First-principles data

Crystal  Symmetry  Case  Method  Remark  Result
MnRuAs  P-62m  pressurized to 3 GPa  LDA  -  density of states within about 0.2 eV of the Fermi level 0.718 states/eV per atom; spin polarisation near the Fermi level -12.80 %; largest spin moment on one atom 3.242 μB
Mo2S3Se  P3m1  [1-100] axis strained uniaxially by -0.5%  MACE-MPA-0+D3(BJ) (machine-learned potential)  -  volume 18.3 Å³ per atom
α-CdIn2Se4  -  [110], [001] shear strain component = +6.75%  GGA-PBEsol  without LO-TO splitting  highest zone-center phonon 209 cm⁻¹
Cs2LiGaH4F2  C2/m  [001] axis strained uniaxially by -2%  GGA-PBEsol  -  longest distance from H to its first shell of neighbours 1.721 Å; mean transverse strain 0.183 %
LuInN2  P4/mmm  -  GGA-PBEsol  doubtful  density of states within about 0.2 eV of the Fermi level 0.020 states/eV per atom
Al2Se2ClBr  Pmm2  -  PET-MAD-S 1.6+D3(BJ) (machine-learned potential)  -  formation energy -1.24 eV per atom
B1 ZrN  -  +3% isotropic strain within the (110) plane  r²SCAN  -  density of states within about 0.2 eV of the Fermi level 0.328 states/eV per atom; mean Fermi velocity 10.09 10⁵ m/s; energy relative to the unstrained cell 32.35 meV/atom; mean in-plane stress, positive in tension 13.64 GPa
HgMg2SeTe2  P3m1  +2.4% biaxial strain in (0001), no Poisson relaxation  GGA-PBEsol  without LO-TO splitting  highest zone-center phonon 273 cm⁻¹